First-principles data

As measured, CoNi (Fm-3m) at ambient pressure has a saturation moment per atom of 1.2 μB (extrapolated to 0 K and infinite field, magnetic induction). At the HSE12 level, CoNi [Pmma, no. 51] (P = 20 GPa) shows a magnetic moment of 1.30 μ_B/atom.

At the HSEsol level, Al₂Co₃Ni [Cm, no. 8] (-1.6% biaxial strain parallel to (100)) shows a magnetic moment of 0.96 μ_B/atom.